Q: What does r2SCAN+U give for Cu$_2$MgP$_2$O$_8$ [P1]?
A: The Bader partial charge averaged over Cu sites is 1.31 e, the Bader partial charge averaged over Mg sites is 1.78 e, the Bader partial charge averaged over P sites is 3.88 e and the Bader partial charge averaged over O sites is -1.52 e.

Q: What does DFT-HSE06 give for WCs$_2$Cl$_4$F$_2$ [C2/m]?
A: The largest unsigned sphere-projected magnetic moment among tungsten sites is 0.85 Bohr magnetons.